Simulation summary

r2SCAN+rVV10 run on monoclinic RbOH·3H2O [P21/c] finished: calculated E_gap = 5.2 eV
r2SCAN meta-GGA run on tetragonal ScZrPd2 [P4/mmm] finished: 3d-projected electron count per Sc site in the occupied bands = 1.7, scandium 3d band centre (filled states only, Fermi level at zero) = -2.45 eV, 4d-projected electron count per Zr site in the occupied bands = 2.9, zirconium 4d band centre (filled states only, Fermi level at zero) = -2.49 eV, 4d-projected electron count per Pd site in the occupied bands = 9.2, palladium 4d band centre (filled states only, Fermi level at zero) = -3.80 eV